DFT results

HISS gives interstitial H near the interface of Si0.5Ge0.5 strained to Si(001) (depth 1.4 Å in Si0.5Ge0.5 from interface 1, 1 Ge + 1 Si neighbours for q = +1, 1 Si for q = -1) (remark: one site in one model; a metastable level in HSE06; its depth differs with its charge; the same calculation in HSE06 missed its lab check) an E(+1/0) − E_V, with E_V of Si0.5Ge0.5 of 0.69 eV.
TASK predicts that H_i near the SiO2/Si-strained Si0.5Ge0.5(001) interface (2.1 Å deep in Si0.5Ge0.5 from interface 1, bonded to 2 Si in the +1 charge state and to 1 Si in the -1 state) (remark: one site in one model; a metastable level in HSE06; includes a wider rearrangement of the stack; the same calculation in HSE06 missed its lab check) has an E(+1/0) − E_V, with E_V of Si0.5Ge0.5 of 0.25 eV.